Simulation summary

monoclinic hafnium(IV) oxide, substitutional Li on the Hf site, net spin 2 μB at charge +1 and 1 μB at charge 0 | hybrid DFT (HSE06) (remark: the same atoms are lower as another defect; from an extrapolated curve; such values missed their lab check) | E(q = +1, R_eq of q = 0) − E(q = +1, R_eq of q = +1) 1.29 eV | mean number of phonons emitted (Huang–Rhys factor) on relaxing in charge state +1 from the charge 0 geometry 34